Simulation summary

PBEsol on r2SCAN+rVV10 geometries run on a free-standing (100) film of 6 cation layers cut from polar orthorhombic (Pca21) ZrO2, polar axis c, at +3% biaxial strain, bare (remark: not checked against measurements; it may have no barrier to the lower form; only metastable) finished: surface energy γ (mean of both faces, relative to the equally strained crystal) = 1.5 J/m2, energy relative to the unstrained bulk monoclinic (P21/c) phase = 576.6 meV per cation, absolute vacuum-level difference between the two surfaces = 0.17 eV
LDA on r2SCAN+rVV10 geometries run on unsupported 2-cation-layer Hf0.5Zr0.5O2 (-111) slab cleaved from the monoclinic P21/c phase, layered order with Hf and Zr each on every other plane, no surface passivation (remark: not checked against measurements) finished: surface energy γ (mean of both faces) = 1.3 J/m2, energy with respect to the bulk monoclinic (P21/c) phase = 900.4 meV per cation, absolute vacuum-level difference between the two surfaces = 0.06 eV
one-shot HSE06 on r2SCAN+rVV10 orbitals and geometries run on a free-standing (112) film of 8 cation layers cut from tetragonal (P42/nmc) HfO2, indexed on a 3.6 × 3.6 × 5.2 Å cell, at +1.5% biaxial strain, bare (remark: not checked against measurements; it may have no barrier to the lower form; only metastable) finished: surface energy γ (mean of both faces, relative to the equally strained crystal) = 1.6 J/m2, energy relative to the unstrained bulk monoclinic (P21/c) phase = 647.4 meV per cation